| Crystal | Symmetry | Method | Rigidity modulus [GPa] | E [GPa] |
|---|---|---|---|---|
| monoclinic Mg2CrNb2O8 | P21/c, monoclinic | r²SCAN+U | 57 | 147 |
| tetragonal Ba12Hf6Zr5TiO36 | P4/mmm, tetragonal | DFT (r2SCAN) | 106 | 263 |
| tetragonal LuHfPt2Sn2 | I-42d, tetragonal | DFT (r2SCAN) | 51 | 135 |
| KBaSnNbO6 | F-43m | DFT (r2SCAN) | 108 | 268 |
| cubic Y3BiMgSe3 | Pm-3m, cubic | DFT-PBEsol | 32 | 82 |
| ScSe | P63/mmc | DFT (r2SCAN) | 49 | 125 |
| orthorhombic Pb3O2Br2 | Pnma, orthorhombic | r²SCAN+rVV10 | 14 | 36 |
| KIn3Se4 | I422 | r²SCAN+rVV10 | 16 | 41 |
| NaSc(SeO3)2 | P-3 | r²SCAN+rVV10 | 22 | 53 |
| tetragonal Li3MgNiO2F3 | P4/nmm, tetragonal | DFT (r2SCAN) | 79 | 193 |
| GaTaO4 | Pnc2 | DFT (r2SCAN) | 85 | 226 |
| tetragonal Mg8Ag3In3 | P4/mmm, tetragonal | DFT-PBEsol | 19 | 50 |
| monoclinic Sc5Se6 | C2/m, monoclinic | DFT (r2SCAN) | 49 | 119 |
| trigonal Hf2O | P-3m1, trigonal | DFT-PBEsol | 107 | 270 |
| orthorhombic Li2BaTe2 | Pnma, orthorhombic | DFT (r2SCAN) | 18 | 44 |
| monoclinic InS | P2/m, monoclinic | DFT (r2SCAN) | 18 | 44 |
| monoclinic Sr2LaO3 | C2/m, monoclinic | r²SCAN+rVV10 | 63 | 158 |
| monoclinic LiAlSiTe4 | Pm, monoclinic | r²SCAN+rVV10 | 9 | 23 |
| Li3HTe | Pm-3m | DFT (r2SCAN) | 33 | 75 |
| cubic perovskite SrSiO3 | - | DFT (r2SCAN) | 163 | 395 |
| cubic MoTc2Ga | Fm-3m, cubic | DFT-PBEsol | 82 | 222 |
| hexagonal AgZnAl4 | P63/mmc, hexagonal | DFT (r2SCAN) | 35 | 94 |
| monoclinic Gd2FeIrB4 | P21/m, monoclinic | r²SCAN+rVV10 | 115 | 283 |
| orthorhombic TlAgZn2As2S6 | I222, orthorhombic | DFT (r2SCAN) | 17 | 45 |
| Na2InAlSn4 | P21 | r²SCAN+rVV10 | 23 | 58 |
| triclinic Sc4Hf3O12 | P-1, triclinic | DFT (r2SCAN) | 82 | 217 |
| PtIn2 | Fm-3m | DFT (r2SCAN) | 31 | 86 |
| monoclinic K2CuVSe2S2 | C2/c, monoclinic | DFT (r2SCAN) | 11 | 29 |
| tetragonal AgHg2InS4 | I-42m, tetragonal | r²SCAN+rVV10 | 13 | 36 |
| monoclinic Cu2Ta3NbO11 | P21, monoclinic | r²SCAN+U | 59 | 160 |
| orthorhombic W2ReB6 | Cmcm, orthorhombic | DFT (r2SCAN) | 275 | 646 |
| monoclinic Sr2SiO4 | P21/c, monoclinic | DFT (r2SCAN) | 44 | 114 |